Calculated properties

r²SCAN predicts that Ti3SiGe5 [C2, No. 5] has an E_f of -0.40 eV per atom. GGA-PBEsol predicts that a (100) slab of PdPtBa2 [P2_1/m, No. 11] (5.7 Å thick film) has a work function of 1.85 eV. GGA-PBEsol gives neutral antisite tantalum on the arsenic sublattice (next to 4 As, 4 Ta and 1 V) in VTaSi2As2 [P4mm, No. 99] (24-atom supercell, elemental reference states) a ΔE_f of 3.13 eV. r²SCAN gives a (001) slab of bismuth oxyselenide [C2/c, No. 15] (8.6 Å thick film) a surface energy γ of 0.43 J m-2. GGA-PBEsol gives LaRh4Sn6 [I-42m] a second-order elastic constant C33 of 228.5 GPa, a second-order elastic constant C44 of 52.96 GPa, a Poisson's ratio (Hill) of 0.303, a polycrystalline P-wave velocity of 4.629 km s⁻¹, a transverse sound velocity v_t of the polycrystalline aggregate of 2.463 km s⁻¹ and a Debye temperature (elastic) of 296.3 K. r²SCAN gives the (11-20) surface of La2CoCuO6 [R-3] (10.9 Å film) (remark: doubtful) an average distance from each atom to its closest neighbor of 1.971 Å, a separation of the film's two opposite outermost atomic planes of 10.29 Å and a shortest interatomic contact of 1.727 Å. GGA-PBEsol gives Pb substituting for Ag in HfZrAg [P4/nmm] (1 in 8) a density of states N(E) averaged over approximately E_F ± 0.4 eV of 0.857 states/eV per atom. GGA-PBEsol predicts that a (10-11)-oriented slab of yttrium disilicide (approximately 8 Å thick, with Sn on the outermost Si sites) has an average distance from each atom to its closest neighbor of 2.606 Å, a z_max − z_min of the atomic positions of 7.407 Å and a d_NN between a substituted site and the rest of the film of 2.622 Å. rev-vdW-DF2 predicts that WMoNb2Se8 [Pm, No. 6] has a density of states N(E) averaged over approximately E_F ± 0.4 eV of 0.427 states/eV per atom and a mixing enthalpy with respect to R3m NbMoSe4 and R3m NbWSe4 of -0.969 meV atom⁻¹. PET-OMat-S (machine-learned potential) gives AsSeCl [P63mc] (remark: doubtful: it includes the strain energy of another functional's geometry) an E_f of -0.45 eV per atom. GGA-PBEsol gives a (100) slab of HgCdOSe [Pca2_1, No. 29] (6.7 Å thick film) an E_vac − E_CBM of 4.83 eV. PBEsol+DMFT predicts that TiAuAl [P-6m2] has a largest lasting magnetic moment of any d shell in the paramagnetic regime of 0.374 μB, a largest instantaneous d-shell moment m_inst of 1.694 μB and a ratio of the quasiparticle effective mass to the band mass of 1.321.